According to DFT (r2SCAN), an O atom (bonded to 1 In and 2 Zn; 2.97 Å from the defect) at an O vacancy holding one H (charge -1; as H on metal; the missing O was bonded to 1 In, 1 Ga and 1 Zn; nearest metals In at 1.6 Å, Ga at 1.7 Å, Zn at 2.5 Å, Zn at 2.7 Å and Ga at 3.7 Å) in amorphous-phase InGaZnO4 (remark: such values missed their lab check; a learned potential made the glass; metals trap two of the electrons, and in HSE06 such forms are almost never as stable as charge +1; the sign means little, as η is near 1) has a quadrupole coupling C_Q of ¹⁷O of 4.70 MHz and a field-gradient asymmetry η of 0.91.